Formula; Symmetry; System; Functional; Remark; Formation energy [eV per atom]; observed
Pb3S2Te; P-3m1, no. 164; 33% unlike-species pairs, P3m1 ordering; LDA; doubtful: it includes the strain energy of another functional's geometry; -0.49; -
WTi2Mo2C5; R3m, no. 160; -; PET-OMat-S (machine-learned potential); -; -0.31; -
ordered Sn2.5Si0.5Pb2; Cm, no. 8; -; TPSS; doubtful: it includes the strain energy of another functional's geometry; 0.25; -
CaAuZn; Pnma, no. 62; -; AM05; doubtful: it includes the strain energy of another functional's geometry; -0.52; -
α-PbO2; Pbcn; -; BEEF-vdW; -; -0.87; formation enthalpy = -63.2 kcal/mol (α, 298 K)
Al2B5N4As3; Imm2; -; r2SCAN; -; -0.25; -
TiMnIrNi; P4_2/mmc, no. 131; -; PBEsol; doubtful: it relaxed to a cell whose proportions differ from the given one's by over 8%; -0.46; -
ordered HgSe0.8Te0.2; P3m1, no. 156; -; PBEsol; -; -0.17; -
ordered Cd0.75Hg0.25Te; Pc, no. 7; -; LDA; doubtful: it includes the strain energy of another functional's geometry; -0.16; -
Mg4Hg3S6Se; R3m, no. 160; -; r2SCAN; -; -1.00; -
Cs2AgIrCl6; Fm-3m, no. 225; -; SCAN; doubtful: it includes the strain energy of another functional's geometry; -1.38; -
TaW4MoN6; P3m1; -; PET-MAD-S 1.6 (machine-learned potential); -; -0.29; -
Nb2CSb MAX phase; P63/mmc; -; AM05; -; -0.49; -
Ti7Co; Im-3m, no. 229; -; HSE06; -; 0.21; -
RbMgIrCl6; P312, no. 149; -; PBEsol; -; -1.35; -
RuCuCo; Pmm2, no. 25; -; PET-OMat-S (machine-learned potential); -; 0.22; -
La6Co2Pd; P-31c, no. 163; -; HSE06; doubtful: it includes the strain energy of another functional's geometry; -0.11; -
RuCoCu2Al6; P3m1, no. 156; -; SevenNet-0 (machine-learned potential); -; -0.46; -
CaPtN; P4_2/mmc, no. 131; -; r2SCAN; -; -0.87; -
Ba4YAsO8; Cmmm; -; r2SCAN; -; -2.89; -
Hf2NbMo3; R-3m, no. 166; -; PET-MAD-S 1.6 (machine-learned potential); -; -0.13; -
CoCuBi; F-43m; -; LDA; doubtful; 0.59; -
NaAuCl4; P21/c; -; PBEsol; -; -0.87; -
LuSe3; Cmcm; -; r²SCAN+D3(BJ); -; -1.29; -
Ru2AgNiAl4; P4mm, no. 99; -; TM; -; -0.52; -
MgPd6Ga; P4/mmm, no. 123; -; PBEsol; -; -0.46; -
Hf2NbS5Te; Cm; -; TM; doubtful: it includes the strain energy of another functional's geometry; -1.34; -
MoCu3Te4; P-43m, no. 215; -; BLYP; doubtful: it includes the strain energy of another functional's geometry; 0.10; -
CaLaGeSn; Amm2, no. 38; -; SG4; -; -0.77; -
ScGa2YN4; Pmm2, no. 25; -; PET-OMat-S (machine-learned potential); -; -0.93; -
CrAg5; Cmmm; -; PBEsol; -; 0.20; -
SrPdSb2O6; R3, no. 146; -; HSE06; doubtful: it includes the strain energy of another functional's geometry; -1.19; -